Simulation summary

1. ordered W0.5Mo0.5O3, ultrathin sheet: r2SCAN (remark: doubtful) VBM depth below vacuum 8.17 eV
2. Sc2SeTe2, ultrathin sheet: r2SCAN VBM depth below vacuum 5.69 eV